formula	case	functional	remark	H(298 K) − ΣH(free reactants, 298 K) [kJ/mol]
intermediate of the gas-phase protolysis Pt(MeCp)(CH3)3 + HI → Pt(MeCp)(CH3)2I + CH4	singlet state, with the old Pt-C and the new H-C as its only reacting bonds	ωB97M-V//ωB97X-D3(BJ)	not checked against measurements	71.1
the reactant complex of the gas-phase reaction MoH2Cp2 + Si(O)(OSiH3)2 → MoH(OSiH(OSiH3)2)Cp2	singlet; second reactant: a molecular model of a silanone, which is an Si=O; surface modeled: silica	ωB97M-V//ωB97X-D3(BJ)	not checked against measurements	-108.8
exit-channel complex of the gas-phase TiBr4 + AlH(CH3)2 → TiHBr3 + Al(CH3)2Br ligand exchange	multiplicity: singlet	r2SCAN-D4//ωB97X-D3(BJ)	not checked against measurements	-61.1
the reactant complex of the gas-phase oxidative addition Ir(acac) + HCl → IrH(acac)Cl	singlet; acac: acetylacetonate	r2SCAN-D4//ωB97X-D3(BJ)	not checked against measurements	-91.6
exit-channel complex of the gas-phase TiI4 + AlCl3 → TiClI3 + AlCl2I ligand exchange	multiplicity: singlet	PBE0-D3(BJ)//ωB97X-D3(BJ)	not checked against measurements	-60.5
complex formed between MoOCl4 and Si(O)(OSiH3)2 prior to their gas-phase reaction to MoO(OSiCl(OSiH3)2)Cl3	singlet; second reactant: a molecular model of a silanone, which is an Si=O; surface modeled: silica	PW6B95-D3(BJ)//ωB97X-D3(BJ)	not checked against measurements	-74.5
the product complex of the gas-phase ligand exchange NbI5 + AlCl3 → NbClI4 + AlCl2I	singlet	PW6B95-D3(BJ)//ωB97X-D3(BJ)	not checked against measurements	-100.8
reactant complex of the gas-phase reaction HfI4 + Si(OH)3(Si(OH)3) → Hf(Si(OH)3)I3 + SiI(OH)3	singlet; second reactant: a molecular model of an oxygen vacancy, which is an Si-Si bond; surface modeled: silica	PBE0-D3(BJ)//ωB97X-D3(BJ)	not checked against measurements	-122.3
gas-phase complex formed by MoOCl4 and Si(NH2)(OSiH3)3 before they react to give MoO(NHSi(OSiH3)3)Cl3 with loss of HCl	singlet; second reactant: a molecular model of an amino group on oxide; surface modeled: silicon oxynitride	PW6B95-D3(BJ)//ωB97X-D3(BJ)	not checked against measurements	-87.8
intermediate of the gas-phase reaction SiCl(CH3)3 + Si(CH3)(OSiH3)3 → Si(CH3)4 + SiCl(OSiH3)3	singlet, whose only reacting bonds are the old Si-C and the new Si-C; second reactant: a molecular model of a methyl; surface modeled: a low-k organosilicate	PW6B95-D3(BJ)//ωB97X-D3(BJ)	not checked against measurements	189.8
the product complex of the gas-phase ligand exchange TaBr5 + AlI3 → TaBr4I + AlBrI2	singlet	PBE0-D3(BJ)//ωB97X-D3(BJ)	not checked against measurements	-91.8
exit-channel complex of the gas-phase SiBr4 + AlH3 → SiHBr3 + AlH2Br ligand exchange	multiplicity: singlet	PW6B95-D3(BJ)//ωB97X-D3(BJ)	not checked against measurements	-115.9
gas-phase adduct of RhCl(CO)2 with SiHCl3 preceding the silylation step that forms Rh(SiCl3)(CO)2 and HCl	multiplicity: singlet	PBE0-D3(BJ)//ωB97X-D3(BJ)	not checked against measurements	-59.1
intermediate of the gas-phase ligand exchange Ir(acac)(CO)2 + Al(CH3)2Cl → IrCl(CO)2 + Al(acac)(CH3)2	singlet, with both the old and the new bonds; acac: acetylacetonate	PBE0-D3(BJ)//ωB97X-D3(BJ)	not checked against measurements	-78.5
product complex of the gas-phase ligand exchange Cu(acac)2 + SiH2Cl2 → Cu(acac)Cl + SiH2ClOC(CH3)(CHC(CH3)(O))	doublet; acac: acetylacetonate	ωB97M-V//ωB97X-D3(BJ)	not checked against measurements	-32.0
prereaction complex for gas-phase formation of RhH(CH2CHCH2)(NH2)(CO) from Rh(CH2CHCH2)(CO) and NH3 by oxidative addition (OA)	multiplicity: singlet	ωB97M-V//ωB97X-D3(BJ)	not checked against measurements	-115.1
product-side complex along the gas-phase abstraction path from TaBr5 + SiH3 to TaBr4 + SiH3Br	calculated as a doublet	PBE0-D3(BJ)//ωB97X-D3(BJ)	not checked against measurements; strong spin-orbit coupling is left out	-126.3
product complex of the gas-phase protolysis RuCp2 + HI → RuCpI + CpH	multiplicity: singlet	r2SCAN-D4//ωB97X-D3(BJ)	not checked against measurements	4.5
reactant complex of the gas-phase reaction HfCpCl3 + Si(NH2)3 → HfCpCl2 + SiCl(NH2)3	doublet; second reactant: a molecular model of a K centre, which is a threefold Si with an unpaired electron; surface modeled: silicon nitride	PW6B95-D3(BJ)//ωB97X-D3(BJ)	not checked against measurements; strong spin-orbit coupling is left out	-117.2
pre-reaction complex of the gas-phase ligand exchange Ta(CH3)3Cl2 + BH3 → TaH(CH3)3Cl + BH2Cl	multiplicity: singlet	PW6B95-D3(BJ)//ωB97X-D3(BJ)	not checked against measurements	-122.4
reactant complex of the gas-phase oxidative addition MoCp(CO)(NO) + SiH2Cl2 → Mo(SiH2Cl)CpCl(CO)(NO)	multiplicity: singlet	ωB97M-V//ωB97X-D3(BJ) (ωB97X-V for some structures)	not checked against measurements	-176.2
intermediate of the gas-phase reaction Si(OCH3)3(CH2CH2CH3) + Si(NH2)4 → Si(NH2)(OCH3)2(CH2CH2CH3) + Si(NH2)3(OCH3)	singlet, with both the old and the new bonds; second reactant: a molecular model of an amino group; surface modeled: silicon nitride	PBE0-D3(BJ)//ωB97X-D3(BJ)	not checked against measurements	41.6
entrance-channel complex of the gas-phase MoCl5 + B(OH)(OSiH3)2 → Mo(OB(OSiH3)2)Cl4 + HCl reaction	doublet; second reactant: a molecular model of boron's hydroxyl; surface modeled: silica	ωB97M-V//ωB97X-D3(BJ)	not checked against measurements	-45.9
intermediate complex in the gas-phase insertion reaction of HfF4 with SiCl2 forming Hf(SiCl2F)F3	S = 0, new bonds formed and old bonds not yet broken	PBE0-D3(BJ)//ωB97X-D3(BJ)	not checked against measurements	-92.0
the product complex of the gas-phase ligand exchange NbBr5 + AlI3 → NbBr4I + AlBrI2	singlet	r2SCAN-D4//ωB97X-D3(BJ)	not checked against measurements	-74.4
reactant complex of the gas-phase ligand exchange MoH2Cp2 + Zn(C2H5)2 → MoH(C2H5)Cp2 + ZnH(C2H5)	multiplicity: singlet	PBE0-D3(BJ)//ωB97X-D3(BJ)	not checked against measurements	-41.9
pre-reaction complex of the gas-phase ligand exchange MoF5 + SiH2Cl2 → MoClF4 + SiH2ClF	calculated as a doublet	r2SCAN-D4//ωB97X-D3(BJ)	not checked against measurements	-32.0
reactant complex of the gas-phase reaction Ru(C2H5)Cp(CO) + SiF(OH)(OSiH3)2 → RuH(OSiF(OSiH3)2)(C2H5)Cp(CO)	singlet; second reactant: a molecular model of a silanol beside a fluoride; surface modeled: silica	r2SCAN-D4//ωB97X-D3(BJ)	not checked against measurements	-43.2
product complex of the gas-phase silylation Ir(C2H4)2Cp + SiH4 → Ir(C2H4)2(SiH3) + CpH	multiplicity: singlet	ωB97M-V//ωB97X-D3(BJ)	not checked against measurements	-23.6
pre-reaction complex of the gas-phase ligand exchange RhCl(PF3)2 + Al(CH3)3 → Rh(CH3)(PF3)2 + Al(CH3)2Cl	multiplicity: singlet	r2SCAN-D4//ωB97X-D3(BJ)	not checked against measurements	-143.5
prereaction complex for the insertion SiH2I2(g) + SiH2(g) → SiH2ISiH2I(g)	multiplicity: singlet	r2SCAN-D4//ωB97X-D3(BJ)	not checked against measurements	-104.6
intermediate of the gas-phase ligand exchange Ru(dmpd)2 + Al(CH3)3 → Ru(dmpd)(CH3) + Al(dmpd)(CH3)2	singlet, with both the old and the new bonds; dmpd: 2,4-dimethylpentadienyl	ωB97M-V//ωB97X-D3(BJ)	not checked against measurements	-28.7